First-principles data

Calculations on Rb2AgHgBr5 (space group Cmc21) with r²SCAN+rVV10 yield an average atomic basin volume of rubidium from Bader analysis of 27.2 Å^3, an average atomic basin volume of silver from Bader analysis of 22.5 Å^3, an average atomic basin volume of mercury from Bader analysis of 23.9 Å^3 and an average atomic basin volume of bromine from Bader analysis of 37.1 Å^3. Calculations on CaMg30CrO32 (space group P4/mmm) with r²SCAN+U yield an average atomic basin volume of calcium from Bader analysis of 9.8 Å^3, an average atomic basin volume of magnesium from Bader analysis of 4.5 Å^3, an average atomic basin volume of chromium from Bader analysis of 9.3 Å^3 and an average atomic basin volume of oxygen from Bader analysis of 14.2 Å^3. Calculations on sodium gallium rhodium sulfide (Na4GaRh3S8) (space group #166) with r2SCAN yield an average atomic basin volume of sodium from Bader analysis of 9.0 Å^3, an average atomic basin volume of gallium from Bader analysis of 10.5 Å^3, an average atomic basin volume of rhodium from Bader analysis of 14.3 Å^3 and an average atomic basin volume of sulfur from Bader analysis of 24.5 Å^3. With r2SCAN, we obtain for PuOs4P12 (space group Im-3) an average atomic basin volume of plutonium from Bader analysis of 19.0 Å^3, an average atomic basin volume of osmium from Bader analysis of 16.3 Å^3 and an average atomic basin volume of phosphorus from Bader analysis of 15.0 Å^3. Calculations on Sr5Mg2In (space group Pbam) with r2SCAN yield an average atomic basin volume of strontium from Bader analysis of 27.7 Å^3, an average atomic basin volume of magnesium from Bader analysis of 60.2 Å^3 and an average atomic basin volume of indium from Bader analysis of 64.9 Å^3. With r2SCAN, we obtain for RbTiIO6 (space group #149) an average atomic basin volume of rubidium from Bader analysis of 27.1 Å^3, an average atomic basin volume of titanium from Bader analysis of 7.0 Å^3, an average atomic basin volume of iodine from Bader analysis of 8.6 Å^3 and an average atomic basin volume of oxygen from Bader analysis of 16.0 Å^3. With r2SCAN, we obtain for intermetallic Y2MgCu9 (space group #166) an average atomic basin volume of yttrium from Bader analysis of 15.4 Å^3, an average atomic basin volume of magnesium from Bader analysis of 6.8 Å^3 and an average atomic basin volume of copper from Bader analysis of 15.9 Å^3. Calculations on Hf2NbCu (space group P4/mmm) with r2SCAN yield an average atomic basin volume of hafnium from Bader analysis of 16.8 Å^3, an average atomic basin volume of niobium from Bader analysis of 20.9 Å^3 and an average atomic basin volume of copper from Bader analysis of 18.9 Å^3. With r2SCAN, we obtain for silver nickel chromium sulfide (Ag2NiCr2S6) (space group #12) an average atomic basin volume of silver from Bader analysis of 25.2 Å^3, an average atomic basin volume of nickel from Bader analysis of 9.0 Å^3, an average atomic basin volume of chromium from Bader analysis of 9.4 Å^3 and an average atomic basin volume of sulfur from Bader analysis of 22.8 Å^3. Calculations on lithium hexahydroxostannate (space group #14) with r2SCAN yield an average atomic basin volume of lithium from Bader analysis of 3.1 Å^3, an average atomic basin volume of tin from Bader analysis of 10.0 Å^3, an average atomic basin volume of oxygen from Bader analysis of 16.5 Å^3 and an average atomic basin volume of hydrogen from Bader analysis of 1.9 Å^3. Calculations on Cs4Pa3USe12 (space group Im-3m) with r²SCAN+rVV10 yield an average atomic basin volume of cesium from Bader analysis of 37.1 Å^3, an average atomic basin volume of protactinium from Bader analysis of 19.9 Å^3, an average atomic basin volume of uranium from Bader analysis of 19.7 Å^3 and an average atomic basin volume of selenium from Bader analysis of 36.0 Å^3. With r2SCAN, we obtain for intermetallic CrFeIr6 (space group #187) an average atomic basin volume of chromium from Bader analysis of 8.7 Å^3, an average atomic basin volume of iron from Bader analysis of 8.9 Å^3 and an average atomic basin volume of iridium from Bader analysis of 15.4 Å^3.